First-principles data

Q: What does r2SCAN give for the (110) facet of magnesia (MgO) (outermost layer MgO, subsurface MgO)?
A: The surface energy is 2.48 J/m2.
In the lab, MgO (Fm-3m) shows a surface energy of 1.2 J/m² (experimental).

Q: What does r2SCAN+rVV10 give for the (100) surface of PbSnTe2 [P4/mmm] (ending in half a plane of PbTe over SnTe)?
A: The surface energy is 0.41 J/m2.

Task: estimate the r2SCAN result for the cubic HfMgF6 (100) surface [Fm-3m, no. 225] (outermost layer a half layer of F, subsurface MgHfF4).
Answer: surface energy 0.42 J/m2

Q: What does r2SCAN give for the (214) facet of triclinic tetravanadium heptoxide (V4O7) [P-1, no. 2] (outermost layer 1.5 O (out of 2 O), subsurface 0.5 O (out of 2 O) and V4O3)?
A: The surface energy is 1.18 J/m2.

Task: estimate the r2SCAN result for the cubic Mg24Ho5 (110) surface [I-43m, no. 217] (outermost layer 2 Mg, subsurface HoMg2).
Answer: surface energy 0.85 J/m2

Q: What does r2SCAN give for the hexagonal Zn2CuCa2P3 (10-12) surface [P63/mmc, no. 194] (outermost layer a half layer of Ca, subsurface Cu (out of CuP2), 2 P (out of CuP2), Zn, a half layer of Ca and Zn)?
A: The surface energy is 0.96 J/m2.

Task: estimate the r2SCAN result for the tetragonal Zn2RuSc2 (101) surface [I4/mmm, no. 139] (outermost layer Sc, subsurface Zn).
Answer: surface energy 1.84 J/m2

Q: What does r2SCAN give for the (100) surface of Ba2SrWO6 [I4/m] (ending in O over O and Ba2SrWO2)?
A: The surface energy is 0.87 J/m2.

Task: estimate the r2SCAN result for the tetragonal ZrY4N5 (001) surface [I4/m, no. 87] (outermost layer ZrY4N5, subsurface ZrY4N5).
Answer: surface energy 1.18 J/m2

Task: estimate the r2SCAN+rVV10 result for the cubic Au3La3Sb4 (110) surface [I-43d, no. 220] (outermost layer a half layer of Sb, subsurface LaAu).
Answer: surface energy 1.15 J/m2

Task: estimate the r2SCAN+U result for the tetragonal MoCrO4F (100) surface [P4/nmm, no. 129] (outermost layer O, subsurface CrMoO2F).
Answer: surface energy 0.77 J/m2

Q: What does r2SCAN give for the orthorhombic BeZnSe2 (010) surface [Pmc21, no. 26] (outermost layer Se, subsurface Be)?
A: The surface energy is 0.42 J/m2.

Q: What does r2SCAN give for the half-Heusler RuVSb (110) surface [F-43m, no. 216] (outermost layer RuVSb, subsurface RuVSb)?
A: The surface energy is 1.81 J/m2.

Task: estimate the r2SCAN result for the orthorhombic CrDyB4 (010) surface [Pbam, no. 55] (outermost layer 2 B, subsurface Dy).
Answer: surface energy 3.08 J/m2

Task: estimate the r2SCAN result for the tetragonal Ga2Ti (001) surface [I41/amd, no. 141] (outermost layer Ga, subsurface Ti).
Answer: surface energy 1.36 J/m2

Q: What does r2SCAN give for the CaFe2O4-type La2BaO4 (100) surface (outermost layer a half layer of Ba, subsurface O)?
A: The surface energy is 0.82 J/m2.

Q: What does r2SCAN give for the monoclinic Zn2BO4H (10-1) surface [P21, no. 4] (outermost layer OH, subsurface Zn)?
A: The surface energy is 0.65 J/m2.

Task: estimate the r2SCAN result for the full-Heusler SnHfPd2 (111) surface (outermost layer a half layer of Sn, subsurface Pd).
Answer: surface energy 1.40 J/m2

Q: What does r2SCAN give for the orthorhombic barium vanadium sulfide (010) surface [Cmc21, no. 36] (outermost layer S, subsurface Ba)?
A: The surface energy is 0.35 J/m2.

Q: What does r2SCAN+rVV10 give for the (100) facet of tetragonal indium bismuthide (InBi) [P4/nmm, no. 129] (outermost layer InBi, subsurface InBi)?
A: The surface energy is 0.62 J/m2.

Q: What does r2SCAN+U give for the triclinic V2NiTe2O10 (101) surface [P-1, no. 2] (outermost layer O, subsurface a half layer of Te and O)?
A: The surface energy is 0.60 J/m2.

Q: What does r2SCAN+rVV10 give for the triclinic C5H9CdClN2S3 (010) surface [P-1, no. 2] (outermost layer S, subsurface C, H, H and H)?
A: The surface energy is 0.21 J/m2.

Q: What does r2SCAN+rVV10 give for the (001) surface of C7H8BNO2 [P212121] (ending in H over CH, H, H, CO, H, BO, C, HN and CH)?
A: The surface energy is 0.17 J/m2.

Q: What does r2SCAN give for the trigonal GaInCu2O4 (10-10) surface [P-3m1, no. 164] (outermost layer CuO2, subsurface InGa)?
A: The surface energy is 0.66 J/m2.